Calculations on Hf$_5$MnSb$_2$ (I4/mcm) with r2SCAN yield a mean atoms-in-molecules (AIM) basin volume for Hf of 17.4 Å^3, a mean atoms-in-molecules (AIM) basin volume for Mn of 19.6 Å^3 and a mean atoms-in-molecules (AIM) basin volume for Sb of 29.5 Å^3.
Calculations on GdRu$_4$Sn$_6$ (I$\bar{4}$2m) with r2SCAN yield a largest local spin moment inside an integration sphere of 7.11 Bohr magnetons.
With r2SCAN, we obtain for Y$_2$AgAu$_4$Ga$_3$ (P$\bar{4}$m2) a V$_{zz}$(Y) of 3.60 ×10²¹ V/m², a η of the EFG at Y of 0.27, a V$_{zz}$(Ag) of -4.22 ×10²¹ V/m² and a η of the EFG at Ag of 0.00.
With r2SCAN, we obtain for GdY$_2$Mg$_3$HgAl$_2$ (Amm2) a cell volume per atom of 24.0 Å^3/atom.
Calculations on ScPd$_2$Ga (P6$_3$/mmc) with r2SCAN yield a width of the hyperbolic frequency range of 0.00 eV and a mean ε2 over 800–2500 nm (interband only, no Drude term) of 27.
Calculations on HfZrCO (R3m) with r2SCAN yield an interband ε$_2$ at 3 eV of 4.9 and an interband ε$_2$ at 5 eV of 5.1.
With r2SCAN+U, we obtain for Li$_2$CuBr$_4$ (C2/m) a V$_{zz}$(Li) of 0.055 ×10²¹ V/m², a η of the EFG at Li of 0.84, a modulus of the lithium nuclear quadrupole coupling e²Qq/h of 0.053 MHz, a highest zero-field quadrupole resonance frequency of the Li nuclei of 0.029 MHz, a V$_{zz}$(Cu) of -12.2 ×10²¹ V/m² and a η of the EFG at Cu of 0.05.
Calculations on Ti$_3$Fe$_{20}$B$_6$ (Fm$\bar{3}$m) with r2SCAN yield an ω$_p$ of 2.52 eV, an rms Fermi velocity ⟨v_F²⟩^(1/2) of 1.95 ×10⁵ m/s, a ρ$_{0λ}$ product of 21.3 ×10⁻¹⁶ Ω m² and a spin polarisation of the current of 78 %.
With r2SCAN, we obtain for ScZr3C2Te2 (P3m1) a number of 5p electrons per tellurium atom in filled states of 4.4 and an occupied Te 5p band center relative to the Fermi level of -3.81 eV.
Calculations on LaGa$_2$ (P6/mmm) with r2SCAN yield an interband ε$_2$ at 3 eV of 15 and an interband ε$_2$ at 5 eV of 9.3.
With HSE06, we obtain for FrAg$_4$Cl$_7$ (Immm) a calculated band gap E$_g$ of 0.00 eV.
With r2SCAN, we obtain for CaPdCd (Pnma) a CIELAB lightness of 84, a CIELAB a* (+ red, − green) of -1, a CIELAB b* (+ yellow, − blue) of 11 and a colour coordinate C* (CIELAB) of 11.
Calculations on RaNi$_2$(AsO$_4$)$_2$ (R$\bar{3}$) with HSE06 yield a calculated smallest direct band-gap energy E$_g$,dir of 4.78 eV and a calculated SOC-corrected band gap of 4.77 eV.
With r2SCAN+rVV10, we obtain for Cs$_3$Ru$_2$OCl$_{10}$ (I4/mmm) a ΔH$_f$ of -1.48 eV atom⁻¹.
With r2SCAN+U+rVV10, we obtain for K$_2$Cu$_2$MnBr$_6$ (C2/m) a calculated smallest direct band-gap energy E$_g$,dir of 1.87 eV.
With r2SCAN, we obtain for Y$_6$SnSe$_3$S$_2$ (C2/m) a shear modulus of 45.8 GPa, an E-modulus of 115 GPa, a Poisson's ratio (μ) of 0.25, a density ρ of 5.46 g cm⁻³, a bulk modulus of elasticity of 77.9 GPa and a universal anisotropy index (5G_V/G$_R$ + K$_V$/K$_R$ − 6) of 1.3.
With r2SCAN, we obtain for Zr$_3$Fe$_7$ZnAl (R3m) a ρλ product along the least favorable axis of 68.4 ×10⁻¹⁶ Ω m².
With r2SCAN+U, we obtain for Co$_6$O$_5$F$_7$ (P1) a Pugh's ratio B/G of 2.57, a longitudinal wave velocity of 6.74 km/s, a transverse sound velocity of 3.41 km/s, a mean sound velocity v$_m$ of 3.82 km/s, a Debye temperature of 521 K and a minimum lattice contribution to the thermal conductivity of 1.6 W/(m K).
Calculations on Mn$_3$Sn (Pm$\bar{3}$n) with r2SCAN yield a nearest-neighbour Mn–Mn distance of 2.56 angstrom and a NN Mn–Sn separation of 2.86 angstrom.
With r2SCAN+rVV10, we obtain for Ag3Hg2In3Te8 (P-4) an energy spacing of the two uppermost valence bands of 0.00 eV.
With r2SCAN, we obtain for YScCu$_2$Ga$_2$ (P$\bar{3}$m1) a R(450 nm) of 39 %, a R(550 nm) of 47 %, a R(633 nm) of 57 % and a R(650 nm) of 59 %.
Calculations on In$_2$GeS (I$\bar{4}$2d) with r2SCAN+rVV10 yield a modulus of the germanium nuclear quadrupole coupling e²Qq/h of 3.36 MHz, a highest zero-field quadrupole resonance frequency of the Ge nuclei of 0.560 MHz, a V$_{zz}$(S) of 1.29 ×10²¹ V/m², a η of the EFG at S of 0.00, a modulus of the sulfur nuclear quadrupole coupling e²Qq/h of 2.16 MHz and a highest zero-field quadrupole resonance frequency of the S nuclei of 1.08 MHz.
Calculations on Ca$_2$Cu$_3$AuGa$_4$ (P$\bar{4}$m2) with r2SCAN yield a ΔH$_f$ of -0.40 eV atom⁻¹.
With r2SCAN, we obtain for Ni$_{12}$Al$_3$As (P4/mmm) a NN Ni–Al separation of 2.48 angstrom, a NN Ni–As separation of 2.49 angstrom and a nearest-neighbour Ni–Ni distance of 2.49 angstrom.